r2SCAN+rVV10 run on (-111)-oriented triclinic Rb4Ag2H3I4F5 surface (P1, triclinic) (remark: perhaps lowered by a distortion) finished: surface energy = 0.26 J/m2
r2SCAN meta-GGA run on (10-10)-oriented trigonal ReAu5Bi3Sb3As6 surface (P-3, trigonal) finished: surface energy = 0.42 J/m2